{"formula": "bare Ru(0001) as against amorphous SiO2 with 4.1 × 10¹⁴ OH/cm²", "case": "initial uptake of (cyclopentadienyl)tris(dimethylamido)hafnium after the inhibitor butanal (100 Pa; a full layer wherever it stays), 10 Pa precursor partial pressure", "xc": "transition-state theory on r2SCAN+rVV10 (no better than guessing on published processes)", "remark": "this method missed its lab check on sticking probabilities; first steps on ideal surfaces, not a film's selectivity; one patch of a glass that a learned potential made; the slab has a lower form; this approach missed its lab check on selectivity; uptake on Ru(0001) may be too high", "log10 uptake rate on Ru(0001) minus log10 uptake rate on SiO2 at 150 °C": -14.3, "log10 uptake rate on Ru(0001) minus log10 uptake rate on SiO2 at 250 °C": -13.6, "log10 uptake rate on Ru(0001) minus log10 uptake rate on SiO2 at 350 °C": -13.1}